Calculated properties

Formula  Case  Theory  Remark  Result
bilayer of GaSe-type GaInSe2 (Se-Ga-In-Se from the bottom) on SnSe2 in AbC BccB stacking  sites labeled bottom to top, uppercase for anions and lowercase for cations, strained to the same lattice parameter  optB86b-vdW  not checked against measurements; sensitive to the choice of valence shells  energy relative to AbC AbbA stacking 9.69 meV per unit cell; van der Waals gap (distance between facing atomic planes) 3.095 Å
bilayer of GaSe-type GaInSe2 (Se-Ga-In-Se from the bottom) on ZrSe2 with its upper layer shifted 7/12 of the cell's long diagonal from AbC CaaC stacking  bottom-to-top lettering, capital letters mark anions, one common strained lattice for all layers, AbC AbbA registry at 1/3  r2SCAN+rVV10  not checked against measurements  energy relative to AbC AbbA stacking 21.69 meV per unit cell; van der Waals gap (distance between facing atomic planes) 3.294 Å; electrostatic potential difference (vacuum above minus vacuum below) -255.7 mV